Ti5Ta3N4 (P4mm), Zr substituting for Ti (site 1 of 5), 1 in 20 | r2SCAN+SOC | N(E) within ~0.4 eV of EF: 0.647 states/eV per atom
MAX-phase Nb2GaC | N12 | N(E) within ~0.4 eV of EF: 0.410 states/eV per atom
Ti5Al11 (#99) | r2SCAN+SOC | N(E) within ~0.4 eV of EF: 0.426 states/eV per atom
SrCaNi4Sn2 (#187), Ga-on-Sn substitution, 1/8 substitution | hybrid DFT (HSE06) | N(E) within ~0.4 eV of EF: 0.468 states/eV per atom
Cs2IrClBr5 (#107), neutral vacancy on the Cs sublattice, supercell size: 36 atoms | DFT-PBEsol | N(E) within ~0.4 eV of EF: 0.720 states/eV per atom | degree of spin polarisation around EF: -32.22 % | M_tot per cell: 4.957 Bohr magnetons | maximum atom-resolved spin moment: 0.623 Bohr magnetons
La12Y3Sc (#123) | vdW-DF-cx | N(E) within ~0.4 eV of EF: 1.515 states/eV per atom
Sc4Pt2PdAg (#166), neutral Sc antisite on the Ag site, supercell size: 32 atoms | DFT (r2SCAN) | N(E) within ~0.4 eV of EF: 0.772 states/eV per atom
Ag2CuSbTe4 (#121), Zn-on-Cu substitution, 1/5 substitution | r2SCAN+rVV10 | N(E) within ~0.4 eV of EF: 0.387 states/eV per atom
Chevrel-phase KMo6S8, C-on-S substitution (3-fold site), 1/16 substitution | hybrid DFT (HSE06) | N(E) within ~0.4 eV of EF: 0.263 states/eV per atom
HfPt4Se10 (#164), neutral H in an interstitial position, supercell size: 45 atoms | GFN1-xTB (tight binding) | N(E) within ~0.4 eV of EF: 0.345 states/eV per atom
Ti5Sn3 (#193), Pb-on-Ti substitution (8-fold site), 1/20 substitution | DFT-PBEsol | N(E) within ~0.4 eV of EF: 0.959 states/eV per atom
Mg2LaSi2 (#123), neutral Si antisite on the Mg site, supercell size: 40 atoms | DFT-PBEsol | N(E) within ~0.4 eV of EF: 0.373 states/eV per atom
Ag3Cu7 (R-3m), Mn substituting for Cu (site 1 of 4), 14.3% Mn | DFT (r2SCAN) | N(E) within ~0.4 eV of EF: 0.336 states/eV per atom | degree of spin polarisation around EF: -16.14 % | M_tot per cell: 3.964 Bohr magnetons | maximum atom-resolved spin moment: 3.825 Bohr magnetons
NiNb2S4Se2, isolated sheet | hybrid DFT (HSE06) | N(E) within ~0.4 eV of EF: 0.118 states/eV per atom
La2RuNi3Si4 (#115), Pd-on-Ru substitution, 1/4 substitution | BEEF-vdW | N(E) within ~0.4 eV of EF: 0.546 states/eV per atom
In5CP4 (I4/m) | DFT-PBEsol | N(E) within ~0.4 eV of EF: 0.513 states/eV per atom
MnAu12Ag3 (#123), neutral vacancy on the Au sublattice (site 2 of 5), supercell size: 32 atoms | r2SCAN+rVV10 (remark: doubtful) | N(E) within ~0.4 eV of EF: 0.316 states/eV per atom
Zr2V3Cr (#166), Ti-on-vanadium substitution, 1/12 substitution | DFT-PBEsol | N(E) within ~0.4 eV of EF: 1.423 states/eV per atom
Ta4Co7Ag (#166), neutral vacancy on the Co sublattice (next to 6 Co), supercell size: 36 atoms | DFT-PBEsol | N(E) within ~0.4 eV of EF: 1.296 states/eV per atom | degree of spin polarisation around EF: -6.32 % | maximum atom-resolved spin moment: 0.749 Bohr magnetons
Ga13C2 (#166) | DFT-PBEsol | N(E) within ~0.4 eV of EF: 0.289 states/eV per atom | Hill-averaged shear modulus GH: 31.39 GPa | isotropic Young's modulus in the Voigt–Reuss–Hill (VRH) scheme: 82.35 GPa | second-order elastic constant C11: 112.4 GPa | second-order elastic constant C12: 51.47 GPa | second-order elastic constant C13: 48.86 GPa
AgCu4 (#139) | DFT-PBEsol | N(E) within ~0.4 eV of EF: 0.281 states/eV per atom
Ni6AuCu2Sn3 (I4/mmm), neutral H interstitial, 24-atom cell | DFT (LDA) | N(E) within ~0.4 eV of EF: 0.517 states/eV per atom
Ti3Nb3Al10 (Cmmm) | hybrid DFT (HSE06) | N(E) within ~0.4 eV of EF: 0.356 states/eV per atom
W2Ti3V3Si8 (#25), Mn-on-W substitution (next to 6 Si, 2 Ti and 4 W), 1/4 substitution | hybrid DFT (HSE06) (remark: doubtful: it relaxed to a cell whose proportions differ from the given one's by over 8%) | N(E) within ~0.4 eV of EF: 0.391 states/eV per atom